Q: What does SOGGA give for substitutional rhodium on the platinum site (Rh(Pt)) (11-fold site) in Pt2Si [P31m, #157] (1 in every 18 substituted)?
A: The density of states within about 0.4 eV of the Fermi level is 0.273 states/eV per atom.

Q: What does WC give for Tl2ZrCl4Br2 [C2/m, #12] (remark: without LO-TO splitting)?
A: The highest zone-center phonon frequency is 312 cm⁻¹.

Q: What does r²SCAN give for substitutional scandium on the zinc site (Sc(Zn)) (site 2 of 3) in 6H-ZnS (1 in every 18 substituted)?
A: The substitution energy is -0.51 eV.

Q: What does r²SCAN give for Cd3HgSe3S [Amm2]?
A: The mean electron effective mass is 0.06 electron masses.